According to DFT-r2SCAN, an O atom (bonded to 3 Ga at 1.81 to 1.99 Å) in non-crystalline Ga-Zn oxide of metal composition Ga:Zn = 5:1 (quenched, defect-free, sample ID 8) (remark: such values missed their lab check; a learned potential made the glass) has a ¹⁷O quadrupolar coupling constant C_Q of 4.41 MHz and an asymmetry parameter of the nuclear quadrupole interaction of 0.77.
According to DFT-r2SCAN, an O atom (bonded to 2 Ga and 1 Zn at 1.84 to 1.94 Å) in non-crystalline Ga-Zn oxide of metal composition Ga:Zn = 2:1 (quenched, defect-free, sample ID 8) (remark: such values missed their lab check; a learned potential made the glass) has a ¹⁷O quadrupolar coupling constant C_Q of 4.39 MHz and an asymmetry parameter of the nuclear quadrupole interaction of 0.54.